Simulation summary

| compound | symmetry | case | method | substitutional energy [eV] |
|---|---|---|---|---|
| L12 TiRh3 | - | substitutional Au impurity at the Rh site, site fraction 1/24 | DFT-HSE06 | 0.40 |
| orthorhombic BeCd3O4 | Pmn2_1, No. 31 | substitutional Cu impurity at the Cd site (site 2 of 2), site fraction 1/12 | DFT-r2SCAN | 1.58 |
| Zr2AuAl2 | C2/m | Ga substituting for Au, 1 in 6 | DFT-HSE06 | 0.09 |
| monoclinic HfSi2 | C2/c, No. 15 | substitutional Zn impurity at the Si site (next to 6 Hf and 2 Si), site fraction 1/20 | PET-OMat-S (machine-learned potential) | 0.26 |